DFT results

| Formula | Symmetry | Case | Method | Remark | Result |
|---|---|---|---|---|---|
| PrB₄(100) surface | P4/mbm, no. 127 | 3.6 Å thick | GGA-PBEsol | - | work function φ 2.91 eV |
| NaLi₂Sb(110) surface | Fm-3m, no. 225 | 21.5 Å thick | HISS+SOC | - | electron affinity χ 2.52 eV |
| Ti₂VO₅ | C2/c, no. 15 | neutral interstitial oxygen, pure-element reservoirs, 32-atom supercell | r²SCAN | - | formation enthalpy -0.57 eV |
| Mn₂FePd₃Ni₃ | R32, no. 155 | - | r2SCAN+rVV10 | not the ground state | magnetic moment 1.51 μ_B/atom |
| TiPdGe | P-62m, no. 189 | silver at the germanium position (next to 6 Pd and 3 Ti), 1/9 substitution | r²SCAN | doubtful: the average over energy may be far from the value at the Fermi level itself, and can even change the other way | N(E) within ~0.4 eV of E_F 0.634 states/eV per atom |
| Ti2VMo5 | I4/mmm | neutral Ti-on-Mo antisite (next to 8 Mo), 32-atom cell, from the pure elements | GGA-PBEsol | - | formation enthalpy 0.28 eV |
| RuAl6Si2 | P31m | neutral Al-on-Si antisite, 27-atom cell | GGA-PBEsol | - | N(E) within ~0.4 eV of E_F 0.319 states/eV per atom |
| L12 TiPd₃ | Pm-3m, no. 221 | cadmium at the palladium position, 1/24 substitution | r2SCAN+SOC | - | energy of substitution 1.58 eV |
| Ti₂NbC(110) surface | C2/m, no. 12 | 10.3 Å thick | rev-vdW-DF2 | doubtful: it includes the strain energy of another functional's geometry | surface energy 2.50 J m⁻² |
| 4H hexagonal Ag | - | lutetium at a substitutional site (site 2 of 2), 1/36 substitution | r²SCAN | doubtful | energy of substitution -0.73 eV |
| TaNb₂MoS₈ | Pmm2, no. 25 | neutral interstitial niobium, 24-atom simulation cell | rVV10 | - | N(E) within ~0.4 eV of E_F 0.260 states/eV per atom |
| LaNi9In2 | P4/mbm | (100) surface, 4.1 Å film | r²SCAN | - | average distance from each atom to its closest neighbor 2.452 Å; separation of the film's two opposite outermost atomic planes 2.550 Å; shortest interatomic distance 2.339 Å |
| LaPd7As2 | I4/mmm | - | HISS | - | calculated energy gap 0.00 eV |
| Sc₂CS(11-20) surface | P6₃/mmc, no. 194 | 5.1 Å thick | GGA-PBEsol | - | electron affinity χ 3.51 eV |
| WMoS₃Te | Cm, no. 8 | - | r²SCAN | - | calculated minimum direct energy gap 1.394 eV |
| RbBaBr3 | Pmmn | (100) surface, 12.2 Å film | HSE12s | - | electron affinity χ 1.26 eV |
| Ti₄C₂AsP | P-6m2, no. 187 | neutral missing titanium atom (site 2 of 2), pure-element reservoirs, 32-atom supercell | HSE | doubtful: it includes the strain energy of another functional's geometry | formation enthalpy 5.04 eV |
| U₂Ni₂In | P4/mbm, no. 127 | aluminum at the indium position, 1/6 substitution | SevenNet-0 (machine-learned potential) | doubtful: it relaxed to a cell whose proportions differ from the given one's by over 8% | energy of substitution -0.26 eV |
| Cu2Sb3 | R-3c | (10-11) surface, 14.0 Å film | LDA | - | work function φ 4.62 eV |
| YScO2 | R-3m | (11-20) surface, 10.6 Å film | HSE12s | doubtful: it includes the strain energy of another functional's geometry | surface energy 1.15 J m⁻² |
| CoSeBr | C2/m | sheet, 4 layers | HISS | - | electron affinity χ 4.37 eV |
| Fe4NiGa2 | R-3m | neutral Ga vacancy, 28-atom cell | r²SCAN | - | mean radial shift ⟨Δr⟩ of the defect's first neighbours (negative if inward) -0.043 Å; maximum displacement of a host atom from its unrelaxed position 0.180 Å |
| SrAuGa₂Sn | Imm2, no. 44 | - | GGA-PBEsol | - | enthalpy of formation -0.55 eV per atom |
| Ti₂ZnAl(110) surface | P4/mmm, no. 123 | 7.9 Å thick | LDA | - | work function φ 3.67 eV |
| Sc₃Ir₂In₃(10-10) surface | P-62m, no. 189 | 19.2 Å thick | HISS | doubtful: it includes the strain energy of another functional's geometry | surface energy 1.73 J m⁻² |
| Ca3TaNb3N8 | R-3m | - | BLYP | - | N(E) within ~0.4 eV of E_F 0.263 states/eV per atom |
| TiRuCoAl | F-43m | (110) surface, 10.4 Å film | r²SCAN | - | N(E) within ~0.2 eV of E_F 0.510 states/eV per atom |
| YAu₂Si₂ | I4/mmm, no. 139 | aluminum at the silicon position, 1/10 substitution | HSE | - | N(E) within ~0.4 eV of E_F 0.223 states/eV per atom |
| MgCd₂SSe₂(100) surface | Immm, no. 71 | 7.8 Å thick | HSE | - | average distance from each atom to its closest neighbor 2.554 Å; separation of the film's two opposite outermost atomic planes 6.495 Å; shortest interatomic distance 2.523 Å |
| LiSr₄Fe₃O₁₂ | Im-3m, no. 229 | - | AM05 | - | N(E) within ~0.4 eV of E_F 0.410 states/eV per atom; maximum local spin moment 2.377 μB |
| TaCoNiAl | F-43m, no. 216 | - | HSE | - | N(E) within ~0.2 eV of E_F 0.731 states/eV per atom; mean Fermi speed 3.092 10⁵ m/s |
| SbVO4 | P21/c | (001) surface, 10.3 Å film | SevenNet-0 (machine-learned potential) | not the ground state | surface energy 0.91 J m⁻² |